First-principles data

HSE06 run on indium gallium zinc oxide in P2/m, tungsten-zinc pair (W_In–Zn_Ga), Ga and Zn ordered in rows, charge +1, spin 1/2, on the In site with 6 O at a mean 2.19 Å, about C1 symmetry, nucleus: O with 1 W at 2.03 Å, 1 Zn at 2.04 Å and 2 In at 2.21 to 2.24 Å, 2.03 Å from the atom with the most spin finished: ¹⁷O principal hyperfine coupling constant (smallest in magnitude) = 2.00 MHz, oxygen-17 hyperfine interaction tensor eigenvalue with the middle absolute value = 3.00 MHz, ¹⁷O A-tensor eigenvalue of largest magnitude = -12.4 MHz, core contribution to the ¹⁷O Fermi contact term = 2.08 MHz
r2SCAN run on 2H-tungsten(IV) selenide, oxygen-hydrogen pair (O_Se–H_i), 2H polytype, at the measured lattice, charge 0, C3v symmetry, local vibrational mode: the 4th highest of 4, 2-fold degenerate finished: fraction of the mode's kinetic energy localized on the defect's O atom = 0.77, fraction of the mode's kinetic energy localized on the defect's H atom = 0.15, mode KE fraction on one W at 2.19 Å from defect O (higher of 2 values) = 0.02, lower of the kinetic energy distribution (KED) fractions for the 2 tungsten atoms 2.19 Å from the defect's oxygen = 0.02
HSE06 on r2SCAN+rVV10 geometries run on antipolar Pbca HfO2 co-doped with 3.12% Y on the cation sublattice and 1.56% H on the anion sublattice, stress-free, one quasi-random Hf31YO63H cell (remark: not checked against measurements) finished: calculated energy gap (counting any defect levels) = 5.9 eV
HSE06 on r2SCAN+rVV10 geometries run on t-Hf0.5Zr0.5O2 (space group P42/nmc) with uncompensated vacancies on 3.12% of the O sublattice, clamped to the polar phase's (111) plane at +2% biaxial strain, in its own lowest orientation, one quasi-random Hf16Zr16O62 cell (remark: not checked against measurements; the tetragonal cell is distorted, and is tetragonal only on average) finished: calculated energy gap (counting any defect levels) = 1.9 eV
transition-state theory with Eckart tunneling on ωB97M-V//ωB97X-D3(BJ) run on gas-phase ligand exchange Cu(P(CH3)3)(acac) + BH3 → CuH(P(CH3)3) + BH2OC(CH3)(CHC(CH3)(O)), acac: acetylacetonate (remark: not checked against measurements) finished: common logarithm of the high-pressure limiting rate coefficient in cm³ molecule⁻¹ s⁻¹ at 100 °C = -15.9, common logarithm of the high-pressure limiting rate coefficient in cm³ molecule⁻¹ s⁻¹ at 200 °C = -15.5, common logarithm of the high-pressure limiting rate coefficient in cm³ molecule⁻¹ s⁻¹ at 300 °C = -15.2, common logarithm of the high-pressure limiting rate coefficient in cm³ molecule⁻¹ s⁻¹ at 400 °C = -15.0
r2SCAN run on complex of hydrogen with silicon-site platinum close to where SiO2 meets (001)-oriented Si, 3.6 Å into the Si from interface 1 (remark: one site in one model; not checked against measurements) finished: (+1/0) charge transition level above the Si VBM = 0.05 eV, (0/-1) charge transition level above the Si VBM = 0.40 eV
rev-vdW-DF2 run on hydroxylated monoclinic HfO2(-111), with 2.3 terminal OH and 2.3 bridging OH per nm², band of the symmetric Mo-O stretch of O bonded to Hf and Mo (one mode per cell) at the reacting site after the step O-H* + O-MoO2Cl* → (O)2MoO2* + HCl (earlier: MoO2Cl2 binds at O-H and loses Cl as HCl), 1.3 nm² cell (remark: not checked against measurements; other bonds also changed, which the equation doesn't show; the product may have lower forms) finished: IR band intensity per simulation cell (electric field along the surface normal) = 120 km/mol
PBEsol on rescaled r2SCAN geometries run on an extra Cl atom in amorphous TiN, mean over cells, without zero-point energy (remark: not checked against measurements; the glass itself settled at a site, which makes this unsure; a most stable site has a host atom moved to another place, and a lower one may have been missed; one hop may have a higher saddle; an unconverged hop may be higher; a site's energy may be too low, if the glass itself settled; the chain of hops may not join up in DFT; for H in metallic glasses such barriers are mostly above the measured ones; a learned potential made the glass) finished: energy barrier to diffusion E_diff = 4.05 eV